First-principles data

* LaAc$_3$Fe$_4$O$_{12}$ (R-3c, #167): r2SCAN linear response width of the magnon spectrum calculated by linear response 110 meV, Weiss temperature from linear-response exchange parameters -866 K, linear-response magnon speed 38.5 km s⁻¹
* TlCl (Pm-3m): r2SCAN+rVV10 net magnetic moment μ 0.0 μ_B/atom
* InTeF$_7$ (P-1, #2): r2SCAN+rVV10 calculated E$_g$ (direct) 4.92 eV
* MgInGaTe4 (R3m): r2SCAN+rVV10 formation energy per atom -0.6 eV/atom
* NiZnSb (F-43m, #216): DFT (PBE) formation energy per atom -0.2 eV/atom
* Rb$_2$CoPtCl$_6$ (P4/mmm, #123): r2SCAN+U+rVV10 calculated E$_g$ (direct) 0.76 eV
* lithium oxalate (Li$_2$C$_2$O$_4$) (P2$_1$/c, #14): r2SCAN+rVV10 shear modulus 33.6 GPa, E 84.1 GPa
* CaMn$_3$Si$_2$ (P6/mmm, #191): r2SCAN meta-GGA volumetric mass density 4.41 g/cm3, energy above the lowest-energy combination of other phases 94 meV per atom, cohesive energy (E$_{coh}$) 3.85 eV/atom, D(E$_F$) 0.49 per eV per atom
* Cs2AgCrCl6 (R-3m): DFT (PBE) V/N 29 A^3/atom
* Rb$_2$CoI$_4$ (P2$_1$/m, #11): r2SCAN+rVV10 net magnetic moment μ 0.0 μ_B/atom
* K$_2$MnO$_2$ (Ibam, #72): r2SCAN meta-GGA energy above the lowest-energy combination of other phases 53 meV per atom
* Ni$_6$SbTe$_2$ (I4mm, #107): r2SCAN meta-GGA formation energy per atom -0.1 eV/atom
* CsTl$_2$O$_2$F$_3$ (R-3m, #166): r2SCAN+rVV10 volumetric mass density 6.85 g/cm3, energy above the lowest-energy combination of other phases 199 meV per atom, cohesive energy (E$_{coh}$) 3.38 eV/atom
* LaMg$_2$FeH$_8$ (P-3m1, #164): r2SCAN meta-GGA volumetric mass density 3.81 g/cm3, energy above the lowest-energy combination of other phases 24 meV per atom, cohesive energy (E$_{coh}$) 2.96 eV/atom, D(E$_F$) 0.22 per eV per atom
* AgMn(SeO$_3$)$_2$ (P2$_1$/c, #14): r2SCAN meta-GGA formation energy per atom -1.0 eV/atom
* trippkeite (copper(II) metaarsenite): a test of r2SCAN's magnetic order (no splitting calculated) mean AM spin splitting at the HSE06 level 0.000 eV